First-principles data

crystal	case	functional	remark	log10 of the uptake selectivity for W(110) over Si3N4 (ratio of rates) at 150 °C	log10 of the uptake selectivity for W(110) over Si3N4 (ratio of rates) at 250 °C	log10 of the uptake selectivity for W(110) over Si3N4 (ratio of rates) at 350 °C
clean W(110) vs. a-Si3N4, σ(NH2) = 4.3 nm⁻², σ(NH) = 4.3 nm⁻²	initial uptake of (tert-butylimido)tris(dimethylamido)tantalum after the inhibitor aniline (100 Pa; a full layer wherever it stays), 10 Pa precursor partial pressure	transition-state theory on optB88-vdW//r2SCAN+rVV10 (no better than guessing on published processes)	r2SCAN+rVV10 missed its lab check on sticking probabilities; first steps on ideal surfaces, not a film's selectivity; one patch of a glass that a learned potential made; the slab has a lower form; this approach missed its lab check on selectivity; uptake on W(110) is rough	-2.0	-2.9	-2.9